Computed values

[r2SCAN] Cs2RbYF6 in Fm-3m, cubic (remark: has imaginary modes): lowest phonon frequency ω_min (imaginary shown as negative) = -72 1/cm, high-frequency edge of the phonon DOS = 492 1/cm
[r2SCAN+U] Ca6Co3ScO12 in C2, monoclinic (remark: has imaginary modes): lowest phonon frequency ω_min (imaginary shown as negative) = -105 1/cm, high-frequency edge of the phonon DOS = 658 1/cm, highest zone-center longitudinal optical phonon frequency = 654 1/cm